## a single Pt adatom on Ta(110) under 1.5% of biaxial compression
r2SCAN+rVV10 results
remark: not checked against measurements
adatom migration barrier for hopping in the most favorable direction: 0.643 eV

## a single Ta adatom on Pt(111) under 3% of biaxial compression
RPBE results
remark: not checked against measurements
adatom migration barrier for hopping in the most favorable direction: 0.081 eV

## a single Zn adatom on Rh(110)
DFT (PBEsol) results
remark: the same calculation in r2SCAN+rVV10 missed its lab check on barriers
adatom migration barrier for hopping in the most favorable direction: 0.361 eV
E_d (hopping, second easiest direction): 1.147 eV
activation energy for adatom exchange with a surface atom: 0.975 eV

## single Al adatom on the Al_0.75Co_0.25 surface alloy on Al(111) (alloyed in the top layer only)
DFT (PBEsol) results
remark: not checked against measurements; a lower route may have been missed; the adatom is partly embedded, or the surface buckles under it; probably depends on the cell's size; the clean slab's structure differs between functionals; the added element's arrangement is assumed
adatom migration barrier for hopping in the most favorable direction: 1.462 eV

## lone Mn adatom on the bare (010) face of NiSi (space group No. 62 in the Pnma setting, b shortest)
r2SCAN+rVV10 results
remark: this method missed its lab check on barriers; the thin slab distorts; the surface is metastable, as it has a lower form
adatom migration barrier for hopping in the most favorable direction: 0.816 eV

## Ni/1T-SnS2 monolayer (single adatom)
DFT (PBEsol) results
remark: the same calculation in r2SCAN+rVV10 missed its lab check on barriers
adatom migration barrier for hopping in the most favorable direction: 1.448 eV

## one adsorbed Zr atom on an Mo(100) substrate
r2SCAN+rVV10 results
remark: this method missed its lab check on barriers; the slab's magnetism may be an artefact
adatom migration barrier for hopping in the most favorable direction: 0.717 eV

## single B adatom supported on a WSe2 monolayer sheet
DFT (PBEsol) results
remark: the same calculation in r2SCAN+rVV10 missed its lab check on barriers; the adatom is metastable, as it's lower once it enters or rearranges the surface; it may sink or react before it hops
adatom migration barrier for hopping in the most favorable direction: 0.504 eV

## a single Ti adatom on Cu(111) under 3% of biaxial tension
RPBE results
remark: not checked against measurements
adatom migration barrier for hopping in the most favorable direction: 0.012 eV

## Ge/GaAs(110) (single adatom, bare surface)
rev-vdW-DF2 results
remark: the same calculation in r2SCAN+rVV10 missed its lab check on barriers
adatom migration barrier for hopping in the most favorable direction: 0.421 eV
E_d (hopping, second easiest direction): 0.907 eV

## a single Ni adatom on monolayer WS2
r2SCAN+rVV10 results
remark: this method missed its lab check on barriers
adatom migration barrier for hopping in the most favorable direction: 0.977 eV

## one adsorbed Mg atom on an Re(0001) substrate
RPBE results
remark: the same calculation in r2SCAN+rVV10 missed its lab check on barriers
adatom migration barrier for hopping in the most favorable direction: 0.096 eV

## single bismuth atom on the ruthenium (0001) surface covered by a full monolayer of hydrogen at fcc hollow sites
rev-vdW-DF2 results
remark: the same calculation in r2SCAN+rVV10 missed its lab check on barriers
adatom migration barrier for hopping in the most favorable direction: 0.928 eV

## a single Pt adatom on Si(111), with one F on each top Si atom
rev-vdW-DF2 results
remark: the same calculation in r2SCAN+rVV10 missed its lab check on barriers; the adatom is metastable, as it's lower once it enters or rearranges the surface; it lies within the top layers, so is no ordinary adatom; the saddle lies beneath the surface; an idealized termination
adatom migration barrier for hopping in the most favorable direction: 0.420 eV

## single Ir adatom on fcc Co(111)
r2SCAN+rVV10 results
remark: this method missed its lab check on barriers
adatom migration barrier for hopping in the most favorable direction: 0.030 eV

## individual iridium atom adsorbed on the (111) surface of silver under an equibiaxial compressive strain of 1.5%
r2SCAN+rVV10 results
remark: not checked against measurements; functionals disagree on its spin
adatom migration barrier for hopping in the most favorable direction: 0.029 eV

## one adsorbed Na atom on an Ir(111) substrate
RPBE results
remark: the same calculation in r2SCAN+rVV10 missed its lab check on barriers
adatom migration barrier for hopping in the most favorable direction: 0.019 eV

## one Mg atom adsorbed on the (111) face of TiN terminated by NH in place of every atom of the next N plane
rev-vdW-DF2 results
remark: the same calculation in r2SCAN+rVV10 missed its lab check on barriers; an idealized termination
adatom migration barrier for hopping in the most favorable direction: 0.589 eV

## one adsorbed Fe atom on an Pd(111) substrate
RPBE results
remark: the same calculation in r2SCAN+rVV10 missed its lab check on barriers; the slab's magnetism may be an artefact
adatom migration barrier for hopping in the most favorable direction: 0.134 eV

## one osmium atom adsorbed on a graphene sheet
rev-vdW-DF2 results
remark: the same calculation in r2SCAN+rVV10 missed its lab check on barriers
adatom migration barrier for hopping in the most favorable direction: 0.417 eV